Calculated properties

Task: estimate the r2SCAN molecular dynamics result for the recoil ejection of B from the surface of free monolayer of h-BN (kick 25° from the outward normal at a random open azimuth to the B atom, which has 3 B-N bonds to the surface and is outermost, 4.06 nm² cell at 0 K, one trajectory after a recoil of 21.0 eV).
Answer: force pulling the B atom back toward the surface at 38.08 fs 0.97 eV/Å and force pulling the B atom back toward the surface at 50.62 fs 0.37 eV/Å